Task: estimate the HSEsol result for As2In7P5 in C2 (C2 order with 52% unlike pairs) (remark: doubtful: it includes the strain energy of another functional's geometry).
Answer: total energy with respect to the C2 configuration with 48% unlike-atom pairs -0.332 meV per atom

Q: What does PBE give for Al5As7Ga2 in C2 (C2 order with 52% unlike pairs) (remark: doubtful: it includes the strain energy of another functional's geometry)?
A: The total energy with respect to the C2 configuration with 48% unlike-atom pairs is 0.124 meV per atom.